First-principles data

fluorinated m-HfO2(-111) slab with 18.3 F atoms per nm² of surface, F atom (bonded to C; one of 3 alike) of intact adsorbed CF3COOH, coverage 0.76 per nm² | r2SCAN on r2SCAN+rVV10 geometries (remark: the surface is metastable, as it has a lower form; a bond of the surface opens) | Bader charge of F (ground state): -0.65 e | Bader charge of F (with the core hole, counting its charge): 0.08 e | adsorbate's gain of Bader electrons with the core hole (which overstates the charge transfer): 0.07
α-CaF2, pair made of an Y dopant on a Ca site and a F vacancy defect (YCa–VF), charge 0, atom: F with 1 Y at 2.32 Å and 3 Ca at 2.40 to 2.41 Å, 2.3 Å from the defect | r2SCAN | Bader charge of F (ground state): -0.85 e | change in the Bader charge of F (from the perfect crystal): 0.00 e
wurtzite (B4) ZnO with a bare (10-10) surface, F atom (in F5W; bonded to W; F-W 1.87 Å) of the adsorbed product of the step WF6 → WF5* + F*, coverage 0.75 per nm² | r2SCAN on r2SCAN+rVV10 geometries (remark: the product may have lower forms) | Bader charge of F (ground state): -0.60 e
single F atom inserted into amorphous Ta50C25N25, in one cell, at the most stable site, with nearby atoms Ta 2.24, Ta 2.25, Ta 2.27, Ta 2.52, N 2.57 Å away | r2SCAN (remark: a most stable site has a host atom moved to another place, and a lower one may have been missed; a learned potential made the glass) | Bader charge of F: -0.83 e | rough partial volume of F: 4.1 Å³ | largest displacement of a host atom (one of N): 2.46 Å